At the DFT (r2SCAN) level, a Ta substitutional on Ba in rhombohedral Ba2LaRuO6 in R-3 (sublattice concentration 1/6) (remark: doubtful: the moment doesn't fit the electron count, so bands are partly filled on this k-mesh) shows a total magnetic moment per cell of 4.373 μ_B and a highest spin moment of any atom of 1.737 μ_B. At the DFT (r2SCAN) level, a neutral Rb-site vacancy in monoclinic Rb2OsF2Cl4 in C2/m (36-atom supercell) shows a total magnetic moment per cell of 9 μ_B and a highest spin moment of any atom of 1.253 μ_B. At the M06-SX level, a neutral Cu-site vacancy in CuAl2O4 spinel (28-atom supercell) shows a total magnetic moment per cell of 1.003 μ_B and a highest spin moment of any atom of 0.852 μ_B. According to DFT (r2SCAN), a neutral Sr-site vacancy in orthorhombic SrAl2Se2Te2 in Cccm (28-atom supercell) (remark: doubtful: the moment doesn't fit the electron count, so bands are partly filled on this k-mesh) has a total magnetic moment per cell of 1.678 μ_B and a highest spin moment of any atom of 0.250 μ_B. At the DFT (r2SCAN) level, a Ni substitutional on Zn in ecandrewsite (ZnTiO3) (12.5% Ni substitution) shows a total magnetic moment per cell of 2 μ_B and a highest spin moment of any atom of 1.667 μ_B. According to r²SCAN+D3(BJ), a Hf substitutional on Nb in monoclinic Ca2LaNbO6 in Pc (sublattice concentration 1/4) has a total magnetic moment per cell of 1 μ_B and a highest spin moment of any atom of 0.163 μ_B. According to DFT-PBEsol, a Ni substitutional on Ta in M-type GdTaO4 (sublattice concentration 1/4) has a total magnetic moment per cell of 29 μ_B and a highest spin moment of any atom of 6.867 μ_B. At the DFT-PBEsol level, Sn substituting for Cr in MnZnCr4S8 in I-4m2 (1 in 8) shows a total magnetic moment per cell of 10.1 μ_B and a highest spin moment of any atom of 3.828 μ_B. According to PBEsol+SOC, a Mo substitutional on Nb in orthorhombic RbB2NbO6 in Pmn21 (sublattice concentration 1/4) has a total magnetic moment per cell of 0.997 μ_B, a highest spin moment of any atom of 0.792 μ_B and a highest atom-resolved orbital moment m_L in absolute value of 0.058 μ_B. At the hybrid DFT (HSE06) level, Sb substituting for Te (site 2 of 3) in Cd2Zn2SeTe3 in P3m1 (1 in 12) (remark: doubtful) shows a total magnetic moment per cell of 0.000 μ_B and a highest spin moment of any atom of 0.000 μ_B. According to DFT-PBEsol, a W substitutional on Cu (site 2 of 2) in tetragonal Cu2ZnGeTe4 in I-4 (sublattice concentration 1/8) (remark: doubtful) has a total magnetic moment per cell of 0.998 μ_B. At the r²SCAN+rVV10 level, a Mg substitutional on Fe in tetragonal FeF3 in I41/amd (sublattice concentration 1/8) (remark: doubtful: the moment doesn't fit the electron count, so bands are partly filled on this k-mesh) shows a total magnetic moment per cell of 4.799 μ_B and a highest spin moment of any atom of 4.153 μ_B. At the DFT-PBEsol level, a neutral K-site vacancy in monoclinic KCdFCl2 in P21/m (30-atom supercell) shows a total magnetic moment per cell of 0.994 μ_B and a highest spin moment of any atom of 0.132 μ_B. According to DFT (r2SCAN), a neutral Ca antisite on the Hf site in perovskite CaHfO3 (40-atom supercell) has a total magnetic moment per cell of 2 μ_B and a highest spin moment of any atom of 0.251 μ_B. At the DFT (LDA) level, a neutral Br-site vacancy (site 2 of 2) in rhombohedral Na2CdSnBr6 in R3 (30-atom supercell) (remark: doubtful: the moment doesn't fit the electron count, so bands are partly filled on this k-mesh) shows a total magnetic moment per cell of 0.532 μ_B and a highest spin moment of any atom of 0.301 μ_B. According to hybrid DFT (HSE06), an Au substitutional on B (site 1 of 2) in hexagonal BN in P-6m2 (12.5% Au substitution) (remark: doubtful) has a total magnetic moment per cell of 0.222 μ_B and a highest spin moment of any atom of 0.045 μ_B.